Simulation summary

Crystal & Symmetry & System & Functional & Result \\
\hline
(001) YIrGa surface & Pnma & 3.8 Å thick film & HSE & calculated band gap 0.00 eV \\
MgMoN2 & P63/mmc & Ge substituting for Mg, 1 in 8 & MACE-MPA-0 (machine-learned potential) & substitution energy 4.12 eV \\